With HSE06, we obtain for a neutral phosphorus-on-antimony antisite defect (PSb) (site 1 of 3) in As4Ga8PSb3 (space group Cm) (32-atom host supercell) a mean outward NN displacement Δr around the defect of -0.175 Å and a max. displacement of host atoms of 0.252 Å.
Calculations on the CaSnZn (10-10) surface (space group P63mc) (16.0 Å thick layer) with HSE06 (remark: doubtful: it includes the strain energy of another functional's geometry) yield an E_surf of 1.2 J/m2.
Calculations on Ga9Sc2Ti (space group P4/mmm) with rev-vdW-DF2 yield a density of states within about 0.4 eV of the Fermi energy of 0.409 states/eV per atom.
Calculations on Cr substituting for Ti in LiNbO3-type MgTiO3 (space group R3c) (1 in 8) with MGGAC (remark: doubtful: differences from other cells or methods may come from unequal k-meshes, smearings or other settings) yield a highest spin moment of any atom of 1.952 μB.